First-principles data

(110) surface of GaAs with one OH bonded to each surface Ga and one H bonded to each surface As, recoil ejection of Ga(OH) from the surface, recoil group: whole Ga(OH), direction: outward normal, Ga-As bonds to surface: 3, depth of group's Ga below highest atom: 1.94 Å, cell: 1.35 nm², temperature: 0 K / DFT-r2SCAN / mean Ga-As bond length between it and the substrate before the kick: 2.45 Å / Ga-O bond length within the group before the kick: 1.82 Å / O-H bond length within the group before the kick: 0.97 Å / summed Bader atomic charges of the moiety before the momentum kick: 0.45 e / Bader partial charge on the recoil gallium atom before it is kicked: 1.09 e / mean Bader charge on the bonded As neighbors before the kick: -0.44 e